Calculated properties

CaCuO2 [P4/mmm] was studied in r2SCAN meta-GGA, where its average electron effective mass equals 0.77 m0.
CaY2F8 [Cm] was studied in r2SCAN meta-GGA, where its average electron effective mass equals 1.10 m0.
Within r2SCAN+rVV10, RbKGeSeS₂ [C2/m] is found to have an average electron effective mass of 0.99 m0.
TlGaOS [Pca2₁] was studied in r2SCAN+rVV10, where its average electron effective mass equals 0.55 m0.
OII-hafnia was studied in r2SCAN meta-GGA, where its average electron effective mass equals 0.89 m0.
Within r2SCAN+rVV10, CdSn₂O₂IBr [Cm] is found to have an average electron effective mass of 0.41 m0.
WSb2O6 [P-1] was studied in r2SCAN meta-GGA, where its average electron effective mass equals 0.82 m0.
CrOSe [C2/m] was studied in r2SCAN meta-GGA, where its average electron effective mass equals 1.60 m0.